First-principles data

- PbCd6HgSe8 in #6, +0.5% biaxial strain in the (001) plane: GGA-PBEsol (remark: doubtful: the gap is so narrow that the bands may be inverted) hole mass (harmonic mean over directions) 0.772 m_e
- glaserite-type K1.5Na0.5CrO4, +3% uniaxial strain along [0001], other dimensions held: GGA-PBEsol (remark: doubtful) hole mass (harmonic mean over directions) 3.987 m_e
- InAlN2 in P3m1: GGA-PBE hole mass (harmonic mean over directions) 0.415 m_e
- alpha-quartz silica in #154, +1% biaxial strain in the (0001) plane: PBE+D4 (remark: doubtful: the differences between the cells may be largely numerical noise or rounding) hole mass (harmonic mean over directions) 3.193 m_e
- ScGaAs2 in #156: RPBE hole mass (harmonic mean over directions) 0.219 m_e
- LiPb2ReO6 in Fm-3m: GGA-PBEsol hole mass (harmonic mean over directions) 0.446 m_e, shear modulus (Hill average) 42.19 GPa, Young's modulus (Hill average) 112.0 GPa, elastic constant C11 145.1 GPa, elastic constant C12 89.72 GPa
- NaLaHf2O6 in I-42m, +2% biaxial strain in the (110) plane: r²SCAN hole mass (harmonic mean over directions) 1.273 m_e, mean in-plane stress, positive in tension 7.212 GPa
- MoSSe in #187, -1% uniaxial strain along [11-20]: GFN1-xTB (tight binding) (remark: doubtful) hole mass (harmonic mean over directions) 1.478 m_e
- ordered Sn0.25Si0.75O2 in #47, -1% biaxial strain in the (001) plane: GGA-PBEsol hole mass (harmonic mean over directions) 1.341 m_e, energy relative to the unstrained cell 4.739 meV/atom, mean in-plane stress, positive in tension -8.080 GPa
- ordered Mg0.25Cd0.25Zn0.5Se in #156: GGA-PBEsol (remark: doubtful) hole mass (harmonic mean over directions) 0.420 m_e
- PbCdSe2 in #156: r²SCAN (remark: doubtful) hole mass (harmonic mean over directions) 0.639 m_e
- NaAu3S2 in #12: GGA-PBE hole mass (harmonic mean over directions) 1.847 m_e